| crystal | symmetry | case | functional | remark | result |
|---|---|---|---|---|---|
| Zr₄TaS₁₀ | C2/m | - | rVV10 | - | atomic volume 22.4 Å³/atom |
| (101) NbRu₅Si₄ surface | P4/mmm | thickness t = 8.6 Å | DFT-r2SCAN | - | ⟨d_NN⟩ 2.414 Å; film thickness (nucleus to nucleus) 7.950 Å; min. internuclear distance 2.355 Å |
| (11-20) MgHf₂C surface | R3m | thickness t = 9.8 Å | BEEF-vdW | - | N(E) within ~0.2 eV of E_F 0.711 states/eV per atom |
| (11-20) InB₂P₂As surface | P3m1 | thickness t = 3.5 Å | DFT-r2SCAN | - | ⟨d_NN⟩ 1.996 Å; film thickness (nucleus to nucleus) 2.833 Å; min. internuclear distance 1.841 Å |
| Ti₂VPd₉ | P4/mmm | - | DFT-PBEsol | - | N(E) within ~0.4 eV of E_F 0.654 states/eV per atom; degree of spin polarisation around E_F 54.08 %; maximum local spin moment 1.478 Bohr magnetons |
| zinc-blende SiGe | - | Cu atom occupying a Si lattice site, 1 out of 27 | HSE12s | - | net spin magnetic moment per cell 3 Bohr magnetons; maximum local spin moment 0.327 Bohr magnetons |
| Zr₂Ti₂C₃ | C2/m | - | DFT-r2SCAN | - | unit cell dimension a 10.86 Å; b lattice parameter 3.256 Å; unit-cell parameter c 5.477 Å; density ρ 5.563 g/cm3; ⟨d_NN⟩ 2.175 Å; β angle of the conventional unit cell 104.4 deg |
| Sr2Rh4Sn3Sb | C222 | - | r2SCAN+SOC | - | N(E) within ~0.4 eV of E_F 0.532 states/eV per atom |
| Ti₂TaIr | - | (110) film, around 9 angstroms thick, outermost iridium swapped out for cobalt | GAM | - | N(E) within ~0.2 eV of E_F 0.965 states/eV per atom |
| WAl3 | C2/m | Zr substituting for W (11-fold site), 25% Zr | HISS+SOC | - | N(E) within ~0.4 eV of E_F 0.244 states/eV per atom |
| Zr2FePtSb2 | I-42d | neutral Pt vacancy, 24-atom cell, from the pure elements | DFT-HSE06 | doubtful: it includes the strain energy of another functional's geometry | defect formation energy 3.11 eV |
| KSnFBr₂ | P2₁/m | sheet, 2-layer slab | rVV10 | - | cleavage energy E_cl 0.31 J m-2 |
| (10-10) IrNi surface | R-3m | thickness t = 6.1 Å | vdW-DF | - | work function φ 4.63 eV |
| bcc elemental chromium | - | substitutional Pb atom, 1 out of 32 | DFT-r2SCAN | - | unit cell dimension a 2.851 Å; ⟨d⟩ from the doped site to its 8 NNs 2.611 Å; atomic volume change ΔΩ/Ω_0 3.327 % |
| (110) LiTlSe₂ surface | I-42d | thickness t = 10.5 Å | sX-LDA | - | electron affinity (EA) 4.81 eV |
| ilmenite-type zinc metasilicate | R-3 | - | DFT-HSE06 | - | calculated width of the largest electronic gap close to E_F 5.937 eV; calculated electronic gap between occupied and empty levels 5.937 eV |
| (11-20) Ba₃Se₂Po surface | P-3m1 | thickness t = 9.5 Å | DFT-r2SCAN | - | electron affinity (EA) 1.99 eV |
| InAl₇As₈ | Pmm2 | Pb atom occupying an In lattice site, 1 out of 4 | optB86b-vdW | doubtful: it includes the strain energy of another functional's geometry | ΔE_sub 1.48 eV |
| TaWMo₂ | Immm | - | TM | doubtful: it includes the strain energy of another functional's geometry | formation energy -0.10 eV atom⁻¹ |
| Y₃Mn₂Ge₇ | P2/m | neutral Y-on-Mn antisite defect, pure-element reservoirs, 24-atom supercell | PET-OMat-S (machine-learned potential) | - | defect formation energy 1.57 eV |
| Ag5InF8 | I-4 | neutral O interstitial, 28-atom cell | WC | - | net spin magnetic moment per cell 2.062 Bohr magnetons; maximum local spin moment 0.760 Bohr magnetons |
| CoNi₃CuAl₅ | P4mm | neutral Ni-on-Cu antisite defect, pure-element reservoirs, 40-atom supercell | DFT-PBEsol | - | defect formation energy -0.85 eV |
| Zn₅Se₂Te₃ | Imm2 | - | MACE-MPA-0 (machine-learned potential) | - | formation energy -0.57 eV atom⁻¹ |
| (100) Sr₂In₂O₅ surface | C2/m | thickness t = 4.8 Å | DFT-PBEsol | - | electron affinity (EA) 2.84 eV |
| A-type lanthanum(III) oxide | - | - | MS-PBEl | doubtful | m_e* 1.38 m_e |
| KRb3Cd2Cl4Br4 | Amm2 | - | DFT-PBEsol | - | atomic volume 32.0 Å³/atom |
| (11-20) TiTa₆Nb₂ surface | P-3m1 | thickness t = 6.9 Å | DFT-r2SCAN | - | work function φ 4.83 eV |
| Rb₂PdHg₂Cl₈ | C2/m | neutral Hg-on-Rb antisite defect, 26 atoms/cell | DD-RSH-CAM | - | calculated width of the largest electronic gap close to E_F 2.774 eV; calculated electronic gap between occupied and empty levels 2.774 eV; net spin magnetic moment per cell 1 Bohr magnetons; maximum local spin moment 0.500 Bohr magnetons |
| Hf₂Sn₂S₅Se₃ | Pm | neutral Sn-on-S antisite defect (site 2 of 5), 24 atoms/cell | r2SCAN+D3(BJ) | doubtful: the cells may differ in a second way, such as a distortion that only some of them made, so their differences needn't come from the stated change | calculated electronic gap between occupied and empty levels 0.000 eV |
| Hf₁₀Ge₇ | P-31m | neutral vacancy on the Hf sublattice (site 3 of 3), 34 atoms/cell | r2SCAN+rVV10 | - | N(E) within ~0.4 eV of E_F 0.528 states/eV per atom |
| (001) Zr₂Ag₄Zn₃ surface | Fmmm | thickness t = 13.4 Å | DFT-r2SCAN | - | surface energy γ 1.27 J m-2 |
| (10-11) Ba₄Zn₂In surface | R-3m | thickness t = 14.6 Å | DFT-r2SCAN | - | N(E) within ~0.2 eV of E_F 0.913 states/eV per atom |